First-principles data

At the r2SCAN level, Mg3Rh2Cu (space group Cmmm, no. 65) shows a density of 6.410 g/cm³, a mean distance to the nearest neighbour of 2.645 Å, a lattice constant a of 4.296 Å, a lattice constant b of 12.91 Å, a lattice constant c of 3.198 Å and a mean distance from the Rh site to its 14 nearest neighbours of 2.859 Å.